DFT results

Crystal  Symmetry  Method  Result
MnAu7In2Sb2  I4/mmm  r2SCAN  first-neighbor distance r(Au–In) 2.68 angstrom; first-neighbor distance r(Au–Sb) 2.74 angstrom; first-neighbor distance r(Mn–Au) 2.84 angstrom
triclinic Ni8 Pt6 Zn1  P-1  r2SCAN  first-neighbor distance r(Ni–Pt) 2.54 angstrom; first-neighbor distance r(Pt–Zn) 2.59 angstrom
monoclinic Ag5 Au1 Mg4  C2/m  r2SCAN  first-neighbor distance r(Mg–Ag) 2.78 angstrom; first-neighbor distance r(Mg–Au) 2.78 angstrom; first-neighbor distance r(Ag–Au) 2.86 angstrom
HfGeS4  Cmc21  r2SCAN+rVV10  nearest-neighbour S–S distance 2.09 angstrom; first-neighbor distance r(Ge–S) 2.32 angstrom; first-neighbor distance r(Hf–S) 2.59 angstrom
orthorhombic Cu1 Ir1 Mg3  Cmcm  r2SCAN  first-neighbor distance r(Mg–Ir) 2.63 angstrom; first-neighbor distance r(Mg–Cu) 2.65 angstrom
monoclinic As1 K3 Mg2 O6  C2/m  r2SCAN  first-neighbor distance r(As–O) 1.89 angstrom; first-neighbor distance r(Mg–O) 2.13 angstrom; first-neighbor distance r(K–O) 2.60 angstrom
orthorhombic Pt3 Ta5  Cmmm  r2SCAN  first-neighbor distance r(Ta–Pt) 2.77 angstrom; nearest-neighbour Ta–Ta distance 2.83 angstrom
tetragonal F6 Na1 Pb1 Y1  P4₂nm  r2SCAN  first-neighbor distance r(Y–F) 2.17 angstrom; first-neighbor distance r(Na–F) 2.30 angstrom; first-neighbor distance r(Pb–F) 2.41 angstrom
La2YMg2  Cmmm  r2SCAN  nearest-neighbour La–La distance 3.24 angstrom; first-neighbor distance r(Y–Mg) 3.26 angstrom
cubic Br6 Cl2 Na6 Ni1  Fm-3m  r2SCAN+U+rVV10  first-neighbor distance r(Ni–Br) 2.61 angstrom; first-neighbor distance r(Na–Cl) 2.87 angstrom
orthorhombic Ca1 Ga1 Sn1 Sr1  Amm2  r2SCAN  first-neighbor distance r(Ga–Sn) 2.78 angstrom; first-neighbor distance r(Ca–Sn) 3.31 angstrom; first-neighbor distance r(Sr–Ga) 3.33 angstrom
monoclinic F7 Hg3 K1  C2/m  r2SCAN  first-neighbor distance r(Hg–F) 2.24 angstrom; first-neighbor distance r(K–F) 2.55 angstrom
trigonal Ag1 Cl8 Hg2 Rb3  P-3m1  r2SCAN+rVV10  first-neighbor distance r(Hg–Cl) 2.39 angstrom; first-neighbor distance r(Ag–Cl) 2.66 angstrom; first-neighbor distance r(Rb–Cl) 3.11 angstrom
trigonal Ir4 La9 Ru2  P-3c1  r2SCAN  first-neighbor distance r(La–Ru) 2.83 angstrom; first-neighbor distance r(La–Ir) 2.89 angstrom
tetragonal ordered Ca₄Sb₂.₅P₀.₅  I-4  r2SCAN+rVV10  first-neighbor distance r(Ca–P) 2.96 angstrom; first-neighbor distance r(Ca–Sb) 3.12 angstrom
tetragonal As4 Cu4 La3 O2  I4/mmm  r2SCAN  first-neighbor distance r(La–O) 2.38 angstrom; first-neighbor distance r(Cu–As) 2.42 angstrom; first-neighbor distance r(La–As) 3.18 angstrom